Simulation summary

| crystal | space group | case | functional | remark | log10 of the vacancy concentration per host atom required to trap 50% of the O at 100 °C | log10 of the vacancy concentration per host atom required to trap 50% of the O at 400 °C | log10 of the vacancy concentration per host atom required to trap 50% of the O at 800 °C |
|---|---|---|---|---|---|---|---|
| hexagonal niobium diboride | P6/mmm | O bound to the Nb vacancy | PBEsol on rescaled r2SCAN geometries | not checked against measurements; the real crystal is probably full of vacancies, unlike this ideal one | -21.3 | -12.2 | -8.0 |
| cubic tungsten mononitride | Pm-3m | O bound to the N vacancy | PBEsol on rescaled r2SCAN geometries | not checked against measurements; the lowest interstitial has a host atom off its site, which may take a high barrier to reach; in the undisturbed crystal it would dissolve less, bind to vacancies much more strongly and perhaps move faster | -44.4 | -24.5 | -15.3 |